Au3Na2, (100)-oriented film, approx. thickness 7 Å, Pd instead of the outermost Au / DFT (PBEsol) / computed electronic band gap 0.00 eV
Rh2Y [Fd-3m, No. 227], neutral Vac(Rh) defect, in the rhodium-rich limit, using a cell of 24 atoms / DFT (PBE) (remark: doubtful: it includes the strain energy of another functional's geometry) / formation enthalpy 2.11 eV
(001) Ge2MnNi2 surface [Cmcm, No. 63], film 14.4 angstroms in thickness / DFT-LDA (remark: doubtful) / surface energy σ 0.90 J/m2
(100) Ge2LaPd2 surface [I4/mmm, No. 139], film 4.4 angstroms in thickness / WC / electronic DOS in a window of about ±0.2 eV centered on the Fermi energy 0.847 states/eV per atom
CSi4Sn [Cm, No. 8] / r2SCAN meta-GGA / electronic DOS in a window of about ±0.4 eV centered on the Fermi energy 0.140 states/eV per atom
Cd2MgO6Zn3 [R3, No. 146] / SevenNet-0 (machine-learned potential) / incompressibility 112 GPa
SSeZr [P3m1, No. 156], atomically thin sheet, N = 3 layers / DFT-LDA (remark: doubtful) / ionisation energy 5.99 eV
CrN3TiZr [P3m1, No. 156], neutral Vac(N) defect (next to 3 Ti and 3 Zr), calculated in a cell of 24 atoms / DFT (PBE) / electronic DOS in a window of about ±0.4 eV centered on the Fermi energy 0.415 states/eV per atom / spin polarization around the Fermi energy -1.57 % / total spin moment ms of the cell 8.768 Bohr magnetons / largest on-site spin moment 2.348 Bohr magnetons